{"formula": "aminated monoclinic HfO2(001), with 3.8 bridging NH2 and 3.8 bridging OH per nm²", "case": "surface O atom (bonded to 2 Hf, and to Hf of the adsorbate; 0.2 Å below the adsorbate-free surface's top heavy atom) beside reacted Hf(NMe2)4 (turned into C8H25HfN4 (with H from the slab, on N and O)), coverage 0.95 per nm²", "xc": "HSE06 ΔSCF on r2SCAN+rVV10 geometries", "remark": "its lab check passed, but had no case like this; the surface is metastable, as it has a lower form; other products may be lower", "O 1s binding energy (referenced to the vacuum level of the adsorbate-free surface, calibrated to one measured line) [eV]": 534.21, "O 1s core-level shift with respect to the substrate line [eV]": -0.48}
{"formula": "bare amorphous Al2O3", "case": "surface O atom (bonded to H and 2 Al; level with the adsorbate-free surface's top heavy atom) beside reacted HBr (split into Br (on Al) and H (on O)), coverage 0.90 per nm²", "xc": "PBEsol ΔSCF on r2SCAN+rVV10 geometries", "remark": "its lab check passed, but had no case like this; one small patch, and a learned potential made the glass; other products may be lower", "O 1s binding energy (referenced to the vacuum level of the adsorbate-free surface, calibrated to one measured line) [eV]": 538.94, "O 1s core-level shift with respect to the substrate line [eV]": 2.05}
{"formula": "amorphous SiO2 with 4.1 OH per nm²", "case": "surface O atom (bonded to Si, and to Zr of the adsorbate; 0.5 Å below the adsorbate-free surface's top heavy atom; one of 3 alike) beside the adsorbed product of the step O-H* + (O)2Zr(C5H5)(NMe2)* → (O)3Zr(C5H5)* + HNMe2 (earlier: ZrCp(NMe2)3 binds at O-H and loses NMe2 as HNMe2, then the grafted group loses NMe2 as HNMe2 to another O-H), coverage 0.69 per nm²", "xc": "HSE06 ΔSCF on r2SCAN+rVV10 geometries", "remark": "its lab check passed, but had no case like this; one small patch, and a learned potential made the glass; the surface is metastable, as it has a lower form; the product may have lower forms", "O 1s binding energy (referenced to the vacuum level of the adsorbate-free surface, calibrated to one measured line) [eV]": 536.92, "O 1s core-level shift with respect to the substrate line [eV]": -1.25}